Computed values

Compound & Space group & Theory & Electronic density of states near the Fermi level (within about 0.4 eV) [states/eV per atom] \\
\hline
pyrite-type iridium dioxide & - & vdW-DF3-opt2 & 0.629 \\
W$_3$Te$_4$ & P6$_3$/m & vdW-DF-cx & 0.571 \\